Simulation summary

Crystal  Space group  Theory  Single-crystal elastic constant C44 [GPa]  Poisson's ratio (Hill)  Hardness (Vickers, empirical estimate) [GPa]  Longitudinal sound speed in the polycrystalline material [km/s]  Shear sound speed (polycrystalline) [km/s]  Debye temperature derived from elastic moduli [K]
Ga5PAs2Sb2  R3m  PET-OMAD-S (machine-learned potential)  29.73  0.262  4.984  4.409  2.505  285.9